Calculated properties

With DFT-r2SCAN, we obtain for anatase HfO2 a calculated bandgap of 5.03 eV. When HfO2 (amorphous) is measured, the band gap is 5.7 eV (electron energy loss spectroscopy).